hafnon (HfSiO4), Gd_Si center, chemical potentials referenced to the elemental phases by DFT-HSE06 (remark: the guest's 4f shell is frozen; not checked against measurements) → formation energy with Fermi level in mid gap 3.63 eV, most stable charge with Fermi level in mid gap -1 e, formation energy with Fermi level at valence band top (charge +3) 1.92 eV, formation energy with Fermi level at valence band top (charge +2) 2.28 eV, formation energy with Fermi level at valence band top (charge +1) 3.57 eV, formation energy with Fermi level at valence band top (charge 0) 5.33 eV
rhombohedral Bi2Te3 (R-3m), interstitial Al, with the pure elements as reservoirs by DFT-HSE06 (remark: a lower state may be missing; not checked against measurements) → formation energy with Fermi level in mid gap -0.17 eV
luzonite Ga3AlAs4 (P-43m, #215), gallium-site vanadium, ordered alloy, elemental reference states for all atomic chemical potentials by DFT-HSE06 (remark: a hybrid suits this metal reservoir poorly; not checked against measurements) → formation energy with Fermi level in mid gap 0.27 eV, most stable charge with Fermi level in mid gap 0.00 e, formation energy with Fermi level at valence band top (charge 0) 0.27 eV, formation energy with Fermi level at valence band top (charge -1) 1.60 eV
InAl3P4 (P-43m, #215), Ba_Al center, ordered alloy, elemental reference states for all atomic chemical potentials by rev-vdW-DF2 with HSE06 band edges (remark: not converged with the cell's size; not checked against measurements) → formation energy with Fermi level in mid gap 2.08 eV, most stable charge with Fermi level in mid gap -1 e
Al2SbAs (P-4m2, #115), Zn_i center, ordered alloy, elemental reference states for all atomic chemical potentials by r²SCAN+rVV10 with HSE06 band edges (remark: a lower state may be missing; not checked against measurements) → formation energy with Fermi level in mid gap 1.68 eV, most stable charge with Fermi level in mid gap 1 e
BiSbTe3 (P2/m, #10), Sn_Sb center, ordered alloy, elemental reference states for all atomic chemical potentials by r²SCAN+rVV10 with HSE06 band edges (remark: an unsure finite-size correction; not checked against measurements) → formation energy with Fermi level in mid gap -0.33 eV, most stable charge with Fermi level in mid gap -1 e
1T-HfS2 (P-3m1), vanadium (V, which isn't a vacancy) on Hf's site, with the pure elements as reservoirs by rev-vdW-DF2 with HSE06 band edges (remark: not checked against measurements) → formation energy with Fermi level in mid gap 2.78 eV, most stable charge with Fermi level in mid gap -1 e
rhombohedral BaTiO3 (R3m, #160), Sn_Ti center, chemical potentials referenced to the elemental phases by DFT-HSE06 (remark: a hybrid suits this metal reservoir poorly; not checked against measurements) → formation energy with Fermi level in mid gap 4.94 eV, most stable charge with Fermi level in mid gap 0.00 e, formation energy with Fermi level at valence band top (charge 0) 4.94 eV